{"formula": "ZrTaSe₂Te₂", "sg": "P3̄m1", "xc": "rev-vdW-DF2", "DOS within ~0.4 eV of EF [states/eV per atom]": 0.406}